First-principles data

With PBE, we obtain for BiPd3O4 [No. 225] a heat of formation of -0.56 eV per atom.

Calculations on MnFeGaSe4 [No. 82] with r2SCAN yield a heat of formation of -0.64 eV per atom.